short-circuited capacitor of tetragonal P4mm PbZr₀.₅Ti₀.₅O₃(001) with Rh-terminated RhAl(001) electrodes, 17 cation planes thick, ending in (Zr,Ti)O2, ordered alloy, CsCl-type RhAl strained to fit the film, abrupt single-domain model, at the interface that the polarization points toward
functional: r2SCAN+rVV10
remark: not checked against measurements; the electrode is strained by up to 5.2%
density of atomic contacts across the interface between film-side O and electrode-side Rh: 12.6 per nm²
shortest distance from a film oxygen atom to an electrode rhodium atom: 2.20 angstrom
average O–Rh contact length (O in the film, Rh in the electrode): 2.20 angstrom
density of atomic contacts across the interface between film-side Ti and electrode-side Rh: 12.6 per nm²
shortest distance from a film titanium atom to an electrode rhodium atom: 2.74 angstrom
average Ti–Rh contact length (Ti in the film, Rh in the electrode): 2.74 angstrom